First-principles data

When ordered Ge0.375Si0.625 (No. 35) (under 6 GPa) is calculated with optB88-vdW (remark: without LO-TO splitting), the highest optical phonon frequency at Γ is 513 cm-1. We ran PET-OMat-S (machine-learned potential) on Cd7Ge (No. 123) (remark: without LO-TO splitting) and found that its highest optical phonon frequency at Γ is 114 cm-1. When Mg2TiSiO6 (No. 146) (+2.4% uniaxial deformation along [11-20], cell otherwise fixed) is calculated with PBEsol (remark: doubtful), the directional harmonic mean hole mass ⟨1/mh*⟩⁻¹ is 2.658 m_0. When CaLu2Co3Ga8 (No. 71) is calculated with PBE, the highest spin magnetic moment among all atomic sites is 0.010 μ_B. We ran LDA on Pt2Ge (No. 194) and found that its density of electronic states g(E) within roughly 0.2 eV on either side of the Fermi level is 0.537 states/eV per atom. We ran rev-vdW-DF2 on TiSSe (P3m1) and found that its atomic volume is 20.4 Å³/atom. We ran r2SCAN on Ge3Si2C3 (No. 156) (remark: doubtful: it includes the strain energy of another functional's geometry) and found that its formation energy from the elements is 0.41 eV atom⁻¹. When a two-dimensional structure of ordered Hf0.5Ti0.5SSe (uniaxial strain of +1.6% parallel to the shortest primitive vector) is calculated with r2SCAN, the electron affinity (EA) is 5.43 eV.